{"compound": "5-fold site on the GaF3(01-12) surface", "system": "reaction Ga(NMe3)* + 3 F* → Ga vacancy + GaF3(NMe3)(g) at a top Ga atom (originally bonded to 5 F), A = 2.01 nm² per surface cell", "method": "RPBE//r²SCAN+rVV10", "remark": "not checked against measurements", "desorption energy of the etching product [eV]": 1.45}
{"compound": "amorphous indium-zinc oxide (2:1 In:Zn)", "system": "O atom (bonded to 3 In and 1 Zn; 3.22 Å from the defect) at an O vacancy (charge +2; the missing O was bonded to 3 In; nearest metals In at 2.4 Å, In at 2.5 Å, Zn at 2.8 Å, In at 3.2 Å and In at 3.4 Å)", "method": "r2SCAN meta-GGA", "remark": "such values missed their lab check; a learned potential made the glass", "nuclear quadrupole coupling constant C_Q of ¹⁷O [MHz]": -1.09, "asymmetry parameter η of the electric field gradient tensor": 0.69}
{"compound": "monoclinic ZrO2", "space_group": "P21/c", "system": "Y on Zr's site, net spin 2 μB at charge +1 and 1 μB at charge 0, in a metastable form at charge 0", "method": "DD-r²SCAN", "remark": "the same atoms are lower as another defect; such values missed their lab check", "effective mode energy in charge state +1, one-dimensional +1/0 configuration coordinate [meV]": 27, "E(q = 0, R_eq of q = +1) − E(q = 0, R_eq of q = 0) [eV]": 1.32, "Huang–Rhys factor for lattice relaxation after the charge-state change +1 → 0, evaluated in charge state 0": 39, "effective mode energy in charge state 0, one-dimensional +1/0 configuration coordinate [meV]": 29}
{"compound": "amorphous In-Ga-Zn oxide (In:Ga:Zn = 5:1:3)", "system": "O atom (neighbours Zn at 1.93 Å (which has 4 O), In at 2.15 Å (6 O), In at 2.17 Å (5 O), In at 2.22 Å (5 O)), defect-free, quenched sample 2, 1 eV broadening, energy scale calibrated to ZnO's measured peak", "method": "r²SCAN with a full core hole", "remark": "such values missed their lab check; a learned potential made the glass", "leading-edge position of the O K-edge XAS at σ_abs = 0.25 Mb [eV]": 531.69, "center of gravity of the O K-edge absorption from 528 to 548 eV [eV]": 538.39, "photon energy of the 1st of 4 absorption maxima at the oxygen K edge [eV]": 533.2, "O K-edge XAS peak position (peak 2 of 4) [eV]": 535.0, "position of the 3rd of 4 oxygen K-edge X-ray absorption peaks [eV]": 537.5, "energy of the 4th of 4 peaks in the oxygen K-edge X-ray absorption spectrum [eV]": 539.9}
{"compound": "amorphous Si2N2O with 1.7 NH2, 3.4 OH and 3.4 NH per nm²", "system": "etch step (*NH)(*O)SiF2 + HF(g) → (*NH)SiF3 + *OH (HF breaking the Si-O back bond, with a neighbouring group of the surface as the proton's relay; once the site has reacted with 1 HF), at the Si that starts bonded to F at 1.58, F at 1.60, O at 1.62 and N at 1.68 Å, whose 1.62 Å bond breaks, 1.18 nm² cell", "method": "r²SCAN+rVV10", "remark": "its edge-sharing tetrahedra may be unusually reactive; one patch of a glass that a learned potential made; one site of one small amorphous model; the surface is metastable, as it has a lower form", "ΔZPE of reaction, from isolated reactants to product [eV]": 0.11}
{"compound": "wurtzite-type ZnO with cadmium substituted on 8.33% of the cation sites", "system": "film orientation (0001), -2% biaxial strain, Zn44Cd4O48 simulation cell, one quasi-random structure", "method": "DFT-LDA", "remark": "not checked against measurements", "static relative permittivity ε_r normal to c at constant strain": 9.71, "ε_33^S (static)": 10.26}
{"compound": "ZnSe", "space_group": "F-43m", "system": "in shear on (111) along [1-10], other stresses relaxed", "method": "r2SCAN meta-GGA", "strain normal to the shear plane at 1.4% shear strain [%]": 0.0, "strain normal to the shear plane at 3.5% shear strain [%]": 0.0, "strain normal to the shear plane at 7% shear strain [%]": 0.0, "strain normal to the shear plane at 10.5% shear strain [%]": 0.0, "strain normal to the shear plane at 14% shear strain [%]": 0.0, "strain normal to the shear plane at 17.5% shear strain [%]": 0.0}
{"compound": "cassiterite (tin dioxide)", "system": "Co_Sn, charge-state-specific ground-state geometry", "method": "DD-r²SCAN", "remark": "the supercell may bias an open shell's anisotropy; not checked against measurements", "minimum principal component of the elastic dipole tensor, charge state -1, Fermi level at the valence band maximum (positive for expansion) [eV]": -6.3, "elastic dipole P_mid (intermediate eigenvalue, positive for outward expansion of the crystal), charge -1, E_F = VBM [eV]": -5.3, "maximum eigenvalue of the elastic dipole tensor P_ij for q = -1 and E_F = E_VBM (positive = expansive) [eV]": -4.7}
{"compound": "α-cristobalite SiO2(101) surface with 4.9 single silanol groups per nm²", "system": "band of the antisymmetric Hf-N stretch of N bonded to two C and Hf (mixed with the rock of CH3 bonded to N; symmetric N-C stretch of CH3 bonded to N; one mode per cell) at the reacting site after the step O-H* + HfCp(NMe2)3 → O-Hf(NMe2)3* + CpH, A_cell = 1.6 nm²", "method": "DFT (PBEsol)", "remark": "such values missed their lab check in r2SCAN+rVV10; the product may have lower forms", "harmonic frequency [cm⁻¹]": 513}
{"compound": "amorphous indium-gallium oxide (2:1 In:Ga)", "system": "O atom (of a hydroxyl; neighbours In at 2.16 Å (which has 5 O), In at 2.21 Å (6 O); H at 0.971 Å; 0.97 Å from the defect) at interstitial H (charge -1; as a hydroxyl; nearest metals In at 2.8 Å, In at 2.9 Å, Ga at 2.9 Å, In at 3.0 Å and In at 3.1 Å)", "method": "HSE06 ΔSCF on r²SCAN geometries", "remark": "a learned potential made the glass; metals trap two of the electrons, and in HSE06 such forms are almost never as stable as charge +1; includes a lasting rearrangement of the glass; without the cell's charged background, about 0.2 eV higher per unit of positive charge", "ΔE_B(O 1s) with respect to the pristine-film O average [eV]": 1.39}
{"compound": "vapor-phase conversion of WH3(O)Cl and BH3 into WH4(O) and BH2Cl by exchange of ligands", "method": "ωB97X-D3(BJ)", "new W–H bond length in the first product [Å]": 1.78, "Mayer bond order between the newly bonded W and H atoms in the first product": 0.95, "q_W (Hirshfeld, product 1) [e]": 0.59}
{"compound": "H-containing amorphous SiOCN (11 at.% H, simulated as Si40O40N18C10H14)", "system": "reaction Si-N + CH3OH → Si-OCH3 + H-N of one molecule with one Si-N bond, one 1.74 Å bond picked for low TS energy and forming Si–N–Si angles of 110° and 115°, with 1 O and 3 N on the attacked Si and 3 Si on the leaving N", "method": "r²SCAN+rVV10", "remark": "this method missed its lab check on reaction energies; the glass is a bond-switching model; the attacked bond doesn't fully break", "free energy change of the reaction at 25 °C with every gaseous species at 1 bar [eV]": 0.35, "free energy change of the reaction at 400 °C with every gaseous species at 1 bar [eV]": 1.03, "free energy change of the reaction at 900 °C with every gaseous species at 1 bar [eV]": 1.88}
{"compound": "amorphous In-Ga-Zn oxide (In:Ga:Zn = 2:3:1)", "system": "O atom (neighbours Ga at 1.93 Å (which has 5 O), In at 2.05 Å (5 O), In at 2.15 Å (5 O); 2.51 Å from the defect) at an O vacancy with one H 2.5 Å away (charge -1; as H on metal; the missing O was bonded to 2 In, 1 Ga and 1 Zn; the metals nearest to the vacant site are In at 1.6 Å, Ga at 1.7 Å, Zn at 2.3 Å, In at 2.6 Å and In at 3.5 Å)", "method": "r2SCAN meta-GGA", "remark": "such values missed their lab check; a learned potential made the glass; metals trap two of the electrons, and in HSE06 such forms are almost never as stable as charge +1", "nuclear quadrupole coupling constant C_Q of ¹⁷O [MHz]": 5.50, "asymmetry parameter η of the electric field gradient tensor": 0.20}
{"compound": "a bilayer of GaSe-type GaInSe2 (Se-In-Ga-Se from the bottom) on GaSe-type GaInSe2 (Se-Ga-In-Se from the bottom) sliding from AbbA BccB to AbbA CaaC stacking", "system": "sites lettered from the bottom, anions in capitals", "method": "DFT-LDA", "remark": "not checked against measurements", "lattice constant set equal to that of the freestanding monolayer [Å]": 3.823, "change in the electrostatic potential offset (upper vacuum plateau minus lower) [mV]": 32.6, "half the magnitude of the change in 2D out-of-plane polarization on switching [pC/m]": 0.144, "barrier height along the sliding path [meV per unit cell]": 15.99, "area-normalized sliding barrier [meV Å⁻²]": 1.263, "maximum shear stress along the interlayer sliding path [MPa]": 294}
{"compound": "wurtzite GaN", "space_group": "P63mc", "system": "Be on Ga's site, charge 0, spin 1/2, about C3v symmetry, nucleus: Ga with 4 N at 1.95 Å, 2.98 Å from the atom with the most spin", "method": "r²SCAN on HSE06 geometries", "remark": "the isotropic part lacks core polarization; in a test radical the isotropic part was over 25% off the all-electron value", "⁶⁹Ga isotropic hyperfine coupling [MHz]": -7.35, "b(⁶⁹Ga) (axial hf term, A∥ = a + 2b) [MHz]": 0.27}
{"compound": "extra O atom at an interstitial site near the amorphous Al2O3/amorphous SiO2 interface", "system": "interface 2, 0.5 Å into a-Al2O3, charge +1: bonded to 1 O + 1 Si, charge -2: bonded to 1 Al + 1 Si", "method": "HISS", "remark": "one site in one model; the defect moves or rebonds away from this site; the same calculation in HSE06 missed its lab check", "effective correlation energy U (negative for negative-U behavior), charge state -1 [eV]": 0.10}
{"compound": "antipolar orthorhombic (Pbca) ZrO2 with Ti on 12.5% of the cation sites", "system": "clamped to the polar phase's (001) plane at +2% biaxial strain, in its own lowest orientation, one quasi-random Zr28Ti4O64 cell", "method": "r2SCAN meta-GGA", "remark": "not checked against measurements", "shortest pseudocubic lattice parameter [Å]": 4.912, "intermediate pseudo-cubic cell parameter [Å]": 5.130, "pseudocubic long-axis length [Å]": 5.401}
{"compound": "aqueous cleavage of the Si-Si bond of SiF-Si at a corner of a ten-atom cage cut from silicon and capped with H, as on a (111) face (a cluster model of silicon) by F⁻", "system": "3 additional explicit water molecules, 1 M etchant, associative mechanism", "method": "ωB97M-V/C-PCM//B3LYP-D4", "remark": "this method missed its lab check; no saddle was found, so a constrained structure stands in for it", "Gibbs free energy of TS2 (Si–Si bond cleavage) relative to the separated reactants at 25 °C [kJ/mol]": 56.5}
{"compound": "bare (111)-oriented iridium surface", "system": "Cl atom (bonded to Si) of intact adsorbed SiMe2Cl2, coverage = 0.98/nm2", "method": "r²SCAN ΔSCF on r²SCAN+rVV10 geometries", "remark": "not checked against measurements; at best metastable, as a reacted form is lower", "initial-state part of the Cl 2p3/2 shift (relative to Cl bonded to Si in gaseous SiMe2Cl2, after adding the adsorbate-free surface's work function) [eV]": 0.98}
{"compound": "amorphous indium-zinc oxide (1:3 In:Zn)", "system": "Zn atom (with a share of the trapped electrons; neighbours O at 1.97, 2.04 and 2.36 Å; nearest metal Zn at 2.51 Å; 1.59 Å from the defect) at an O vacancy with one H 2.2 Å away (charge -1; as H on metal; the missing O was bonded to 1 In and 3 Zn; the metals nearest to the vacant site are Zn at 1.6 Å, In at 1.9 Å, Zn at 2.1 Å, Zn at 2.2 Å and Zn at 3.2 Å)", "method": "LAK on r²SCAN geometries", "remark": "such values missed their lab check; a learned potential made the glass; the structure isn't a minimum in HSE06; it may ionize in a larger cell; metals trap two of the electrons, and in HSE06 such forms are almost never as stable as charge +1", "C_Q(⁶⁷Zn) [MHz]": 26.8, "asymmetry parameter η of the electric field gradient tensor": 0.66}
{"compound": "rhombohedral lithium niobate (LiNbO3)", "space_group": "R3c", "system": "structure type LiNbO3, compressive load ∥ [0001], other σ_ij = 0", "method": "r2SCAN meta-GGA", "remark": "past the first instability in r2SCAN", "length of the most stretched Nb–O bond at 16% compressive strain [Å]": 2.069}
{"compound": "a 2-atom Sb cluster on Si(100)-(2×1), with one H on each dimer atom", "system": "lowest form found, unreacted with the surface", "method": "rev-vdW-DF2", "remark": "the same calculation in r2SCAN+rVV10 missed its lab check; rests on an intact structure that is metastable against reacting with the surface", "per-atom dissociation energy of the supported cluster into isolated adatoms [eV]": 1.31, "detachment energy of one atom to an isolated adatom [eV]": 2.62, "cohesive energy per atom of the adsorbed cluster, including its bonding to the surface, vs. free atoms (positive = bound) [eV]": 1.80}
{"compound": "4H-SiC", "space_group": "P63mc", "system": "Cl on C's site next to vanadium (V, which isn't a vacancy) on Si's site, 4H polytype, charge +2, spin 1, on the quasi-cubic site of C and the quasi-cubic site of Si, about C3v symmetry, nucleus: Si with 4 C at 1.89 to 1.96 Å, 4.37 Å from the atom with the most spin", "method": "r²SCAN on HSE06 geometries", "site spin magnetisation (Voronoi-cell integration) [electrons]": -0.002}
{"compound": "amorphous In-Zn oxide (In:Zn = 5:1)", "system": "O atom (bonded to 4 In at 2.10 to 2.33 Å), defect-free, quenched sample 4", "method": "r²SCAN with semicore states", "remark": "such values missed their lab check; a learned potential made the glass", "nuclear quadrupole coupling constant C_Q of ¹⁷O [MHz]": 1.66}